First-principles data

Mg3BN3 in P4/mmm (+1% uniaxial strain along [001]) was studied in HSE, where its mean lateral strain ε_lat equals -0.161 %.